We ran PBEsol ΔSCF on r2SCAN+rVV10 geometries on a C atom (in C4H13N2O3Si; bonded to 3 H and N; one of 3 alike) of the adsorbed product of the step O-SiH(NMe2)2* + O3 → O-SiH(NMe2)(NMeCH2-OOOH)* (earlier: SiH(NMe2)3 binds at O-H and loses NMe2 as HNMe2) on α-cristobalite SiO2(101) with 4.9 single silanols per nm² (coverage 0.61 per nm²) (remark: not checked against measurements; the product may have lower forms) and found that its C 1s XPS chemical shift vs. gas-phase SiH[N(CH3)2]3 (C bonded to 3 H and N) is 0.23 eV. We ran RPBE ΔSCF on r2SCAN+rVV10 geometries on a C atom (in C2H5N; bonded to 3 H and N) of the adsorbed product of the step NMe2* → MeN=CH2* + H* (earlier: NMe2 is adsorbed alone) on bare W(110) (coverage 0.88 per nm²) (remark: not checked against measurements; the product may have lower forms) and found that its core-level C 1s binding-energy shift (relative to C bonded to 3 H and N in gaseous HNMe2, after adding the adsorbate-free surface's work function) is -1.23 eV. When a C atom (in C4H8O; bonded to H, O and C, and to O of the surface) of reacted butanal (turned into C4H9O2 (with OH from the slab, on Ti)) on hydroxylated anatase TiO$_{2}$(001) at a terminal OH coverage of 4.7 nm⁻² (at a coverage of 0.78/nm²) is calculated with HSE06 ΔSCF on r2SCAN+rVV10 geometries (remark: not checked against measurements; the real surface's full reconstruction is left out; other products may be lower), the core-level C 1s binding-energy shift (relative to C bonded to H, O and C in gaseous butanal) is -0.42 eV. When a C atom (in a molecule with no bond to the surface; bonded to 2 H, O and C) of intact adsorbed BuOH on β-Si3N4(0001) with 6.0 NH2 and 6.0 NH per nm² (coverage 0.67 per nm²) is calculated with HSE06 ΔSCF on r2SCAN+rVV10 geometries (remark: not checked against measurements), the core-level C 1s binding-energy shift (relative to C bonded to 2 H, O and C in gaseous BuOH) is -1.61 eV. When a C atom (bonded to H, O and 2 C) of intact adsorbed AlMe2(OiPr) on bare NiSi(010), in the setting Pnma, whose b is the shortest axis (coverage 0.44 per nm²) is calculated with RPBE ΔSCF on r2SCAN+rVV10 geometries (remark: not checked against measurements; the thin slab distorts; the surface is metastable, as it has a lower form; at best metastable, as a reacted form is lower), the core-level C 1s binding-energy shift (relative to C bonded to H, O and 2 C in gaseous AlMe2(OiPr), after adding the adsorbate-free surface's work function) is -0.61 eV. When a C atom (bonded to 3 H and Ga; C-Ga 1.98 Å) of intact adsorbed GaMe3 on AlN(10-10), with one NH2 on each top Al and one H on each top N (coverage 1.08 per nm²) is calculated with r2SCAN ΔSCF on r2SCAN+rVV10 geometries (remark: not checked against measurements), the C 1s core-electron binding energy shift (ΔCEBE) from C attached to 3 H and one Ga in gaseous Me3Ga is -2.19 eV, the initial-state component of the C 1s core-level binding energy shift, referenced to C bonded to 3 H and Ga in isolated gas-phase GaMe3 is -1.26 eV and the final-state (screening) contribution to the C 1s core-level shift relative to C bonded to 3 H and Ga in gaseous GaMe3 is -0.93 eV. We ran r2SCAN ΔSCF on r2SCAN+rVV10 geometries on a C atom (bonded to 2 H and 2 C; one of 2 alike) of intact adsorbed BuPO3H2 on hydroxylated monoclinic ZrO2(-111), with 4.5 bridging OH per nm² (coverage 0.75 per nm²) (remark: not checked against measurements; at best metastable, as a reacted form is lower) and found that its core-level C 1s binding-energy shift (relative to C bonded to 2 H and 2 C in gaseous BuPO3H2, a mean over 2 such atoms) is -0.63 eV, its initial-state part of the C 1s shift (relative to C bonded to 2 H and 2 C in gaseous BuPO3H2, a mean over 2 such atoms) is 0.01 eV and its final-state (screening) part of the C 1s shift (relative to C bonded to 2 H and 2 C in gaseous BuPO3H2, a mean over 2 such atoms) is -0.64 eV. When a C atom (bonded to 2 F and C; one of 2 alike) of gaseous tetrafluoroethylene (C2F4) (isolated-molecule calculation) is calculated with all-electron r2SCAN ΔSCF on r2SCAN+rVV10 geometries, the shift in C 1s core ionisation energy relative to carbon attached to 4 H in CH$_{4}$ gas is 5.35 eV. When a C atom (in C4H8O; bonded to 2 H and 2 C; one of 2 alike) of reacted butanal (turned into C4H9O2 (with OH from the slab, on Ti)) on TiN(111) covered by 2/3 ML O + 1/3 ML OH, both on the N sites that continue the bulk lattice (at a coverage of 1.08/nm²) is calculated with RPBE ΔSCF on r2SCAN+rVV10 geometries (remark: not checked against measurements; an idealized termination; other products may be lower; the hole is probably overscreened in this small cell), the core-level C 1s binding-energy shift (relative to C bonded to 2 H and 2 C in gaseous butanal, a mean over 2 such atoms, after adding the adsorbate-free surface's work function) is -2.43 eV. We ran PBEsol ΔSCF on r2SCAN+rVV10 geometries on a C atom (in a molecule with no bond to the surface; bonded to H, 2 C and Hf; one of 5 alike) of intact adsorbed HfCp(NMe2)3 on bare MgO(100) (coverage 0.71 per nm²) (remark: not checked against measurements) and found that its shift in carbon 1s binding energy from that of carbon bonded to H, 2 C and Hf in gaseous cyclopentadienyltris(dimethylamido)hafnium is -0.03 eV. When a C atom (in C6H18HfN3; bonded to 3 H and N; C-N 1.47 Å; one of 5 alike) of the adsorbed product of the step Hf(NMe2)4 → Hf(NMe2)3* + NMe2* on clean (111) surface of iridium (at a coverage of 0.98/nm²) is calculated with RPBE ΔSCF on r2SCAN+rVV10 geometries (remark: not checked against measurements; the product may have lower forms), the core-level C 1s binding-energy shift (relative to C bonded to 3 H and N in gaseous Hf(NMe2)4, a mean over 8 such atoms, after adding the adsorbate-free surface's work function) is -0.21 eV. We ran r2SCAN ΔSCF on r2SCAN+rVV10 geometries on a C atom (in C5HCuF6O2; bonded to 3 F and C; one of 2 alike) of the adsorbed product of the step Si-H* + Cu(hfac)2 → Si-Cu(hfac)* + Hhfac on 2×1-reconstructed Si(100) slab with both atoms of every dimer singly H-terminated (at a coverage of 0.85/nm²) (remark: not checked against measurements; the product may have lower forms) and found that its shift in C 1s core ionisation energy relative to carbon attached to 4 H in CH$_{4}$ gas is 5.94 eV, its initial-state term of ΔE$_{B}$(C 1s) relative to C attached to 4 H in CH$_{4}$ gas is 7.45 eV and its screening term in ΔE$_{B}$(C 1s) relative to C bound to 4 H in CH$_{4}$(g) is -1.51 eV. We ran PBEsol ΔSCF on r2SCAN+rVV10 geometries on a C atom (bonded to 3 H and N; C-N 1.47 Å; one of 3 alike) of intact adsorbed Hf(NEtMe)4 on Ru(0001) surface with a 1/4 ML p(2×2) oxygen adlayer in hcp hollow sites (at a coverage of 0.57/nm²) (remark: not checked against measurements) and found that its core-level C 1s binding-energy shift (relative to C bonded to 3 H and N in gaseous Hf(NEtMe)4, a mean over 4 such atoms, after adding the adsorbate-free surface's work function) is -0.40 eV. We ran PBEsol ΔSCF on r2SCAN geometries on the Be$_\text{Si}$-H$_\text{i}$ complex in 4H-silicon carbide (P6$_{3}$mc, #186) (4H polytype, charge -1, on the Si site with 4 C at 1.89 to 1.90 Å, atom: C with 1 H at 1.08 Å and 3 Si at 1.86 Å, 1.1 Å from the defect) (remark: such values missed their lab check; it made C-H's shift too negative) and found that its C 1s core-level shift relative to the same site in the perfect crystal is -0.29 eV and its C 1s BE shift referenced to the mean over C sites in the pristine host is -0.32 eV. When a C atom (bonded to N and 3 C) of intact adsorbed tBuNH2 on clean (111) surface of rhodium (at a coverage of 1.01/nm²) is calculated with PBEsol ΔSCF on r2SCAN+rVV10 geometries (remark: not checked against measurements; the hole is probably overscreened in this small cell), the core-level C 1s binding-energy shift (relative to C bonded to N and 3 C in gaseous tBuNH2, after adding the adsorbate-free surface's work function) is -0.05 eV. When a C atom (bonded to 3 H and Si; one of 6 alike) of intact adsorbed SiMe3(NHSiMe3) on hydroxylated monoclinic HfO2(-111), with 2.3 terminal OH and 2.3 bridging OH per nm² (coverage 0.76 per nm²) is calculated with PBEsol ΔSCF on r2SCAN+rVV10 geometries (remark: not checked against measurements), the core-level C 1s binding-energy shift (relative to C bonded to 3 H and Si in gaseous SiMe3(NHSiMe3)) is -0.33 eV.